Computed values

When monoclinic RhVO4 (rhodium vanadate) in P2/c, no. 13 is calculated with r2SCAN+U, with independent particles, the film's extinction coefficient k at 365 nm is 1.46 and the film's refractive index n at 365 nm is 2.75.

We ran r2SCAN+rVV10 on orthorhombic CdZnInOF5 in Cmmm, no. 65 and found that its net magnetic moment is 0.00 μB/atom.

We ran HSE06+D3 on rhombohedral CaSn2N2 in R-3m, no. 166 and found that its net magnetic moment is 0.00 μB/atom.

Measurements on Hf2TlC (P63/mmc) find a density of 13.65 g/cm³ (M2AX (211 MAX phase), theoretical density from lattice parameters). When Hf2TlC MAX phase is calculated with r²SCAN, the density is 13.43 g/cm³, the energy above competing phases is -44 meV/atom, the cohesive energy is 6.37 eV/atom and the states at Fermi level is 0.23 per eV per atom.

We ran r²SCAN on hexagonal Hf2B2C(11-28) in P63/mmc, no. 194 and found that its work function is 3.79 eV.

We ran r²SCAN on monoclinic K2Ca6Si4O15 in P2/c, no. 13 and found that its net magnetic moment is 0.00 μB/atom.

When trigonal ScZrTa2N4(10-12) in P-3m1, no. 164 is calculated with r²SCAN, the work function is 3.68 eV.

We ran r2SCAN+rVV10 on orthorhombic Na2PdTeSe(001) in Imm2, no. 44 and found that its surface energy is 0.47 J/m2.